DFT results

Crystal	Case	Method	Result
Ge(OH)3-OGe(OH)3 cluster model of GeO2 at the second transition state of germanium–oxygen bond scission by OH⁻ in aqueous medium	4 further explicit waters, etchant at 1 mol/L, associative path; at this point: Ge-O breaks	ωB97M-V/SMD//B3LYP-D4	Ge-O Wiberg bond order (bond to the leaving group) 0.17; intrinsic atomic orbital charge on the central Ge 1.73 e; intrinsic atomic orbital charge on the leaving O -1.00 e
third intermediate in the aqueous cleavage of the Ge-O bond of Ge(OH)F2-OSiH3 (a cluster model of SiGe's oxide) by H3PO4	3 further explicit waters, etchant at 1 mol/L, associative path; at this point: adduct	ωB97M-V/SMD//B3LYP-D4	Ge-O Wiberg bond order (bond to the leaving group) 0.42; intrinsic atomic orbital charge on the central Ge 1.79 e; intrinsic atomic orbital charge on the leaving O -0.84 e
first intermediate in the aqueous cleavage of the Ge-O bond of Ge(GeH3)2(OH)-OGeH3 (a cluster model of germanium's native oxide) by H2O2 (keeping its O-O bond)	3 further explicit waters, etchant at 1 mol/L, associative path; at this point: adduct	ωB97M-V/SMD//B3LYP-D4	Ge-O Wiberg bond order (bond to the leaving group) 0.61; intrinsic atomic orbital charge on the central Ge 0.88 e; intrinsic atomic orbital charge on the leaving O -0.86 e
first transition state for cleavage of the Ge–O bond in the GeO2 cluster model Ge(OH)3-OGe(OH)3 by OH⁻ in aqueous solution	6 further explicit waters, etchant at 1 mol/L, associative path; at this point: Ge-O forms and H transfer	ωB97M-V/SMD//B3LYP-D4	Ge-O Wiberg bond order (bond to the leaving group) 0.70; intrinsic atomic orbital charge on the central Ge 1.71 e; intrinsic atomic orbital charge on the leaving O -0.96 e; Ge-O Wiberg bond order (forming bond) 0.35
Ge(OH)3-OGe(OH)3 cluster model of GeO2 at the fourth transition state of its aqueous Ge-O bond cleavage by HF	1 further explicit water, etchant at 1 mol/L, associative path; at this point: Ge-O breaks	ωB97M-V/SMD//B3LYP-D4	Ge-O Wiberg bond order (bond to the leaving group) 0.11; intrinsic atomic orbital charge on the central Ge 1.82 e; intrinsic atomic orbital charge on the leaving O -0.84 e
second transition state in the aqueous cleavage of the Ge-O bond of Ge(SiH3)3-OH (a cluster model of SiGe) by OH⁻	3 further explicit waters, etchant at 1 mol/L, associative path; at this point: Ge-O breaks and H transfer	ωB97M-V/SMD//B3LYP-D4	Ge-O Wiberg bond order (bond to the leaving group) 0.10; intrinsic atomic orbital charge on the central Ge 0.33 e; intrinsic atomic orbital charge on the leaving O -0.83 e